{"compound": "AgHg2InSe3S", "space_group": "Cm", "method": "SCAN", "remark": "doubtful: it includes the strain energy of another functional's geometry", "enthalpy of mixing ΔH_mix from the I-42m end members AgHg2InS4 and AgHg2InSe4 [meV/atom]": 1.118}